DFT results

When B1 AlN (+1.5% uniaxial strain parallel to [001]) is calculated with r2SCANh, the calculated energy band gap is 6.06 eV. Experiment gives unstrained AlN (wurtzite, P63mc) a band gap of 6.0 eV (300 K). We ran r²SCAN on Cd1 Mo1 N2 (P6₃mc) (in the unit cell of ZnMoN₂) and found that its calculated energy band gap is 0.00 eV. When Se1 Te1 Zr1 (P6₃mc) is calculated with LDA (VWN), the calculated energy band gap is 0.00 eV. We ran HSE06+D3(BJ) on As4 Bi1 S4 Sb3 (Cm) and found that its calculated energy band gap is 0.00 eV. We ran HISS on Au2 Ba1 Ge1 (P6₃/mmc) (in the unit cell of BaNi₂Ge) and found that its calculated energy band gap is 0.00 eV. When O5 Pd1 S2 (C2/c) is calculated with HSE, the calculated energy band gap is 2.37 eV. When Ba1 Cd5 Ir2 (Immm) is calculated with GGA-PBEsol, the calculated energy band gap is 0.00 eV. We ran HSE on KNa2AgO2 (I4/mmm) and found that its calculated energy band gap is 3.08 eV. We ran MS1 on Ag1 Au2 In1 (I4/mmm) and found that its calculated energy band gap is 0.00 eV. When O1 Ti2 Zr2 (P4/mmm) is calculated with HSE, the calculated energy band gap is 0.00 eV. We ran PBE0 on Na2 Pd1 S2 (Cmc2₁) and found that its calculated energy band gap is 2.76 eV. We ran HSE on Al1 N4 Sc2 Y1 (Cm) and found that its calculated energy band gap is 1.45 eV.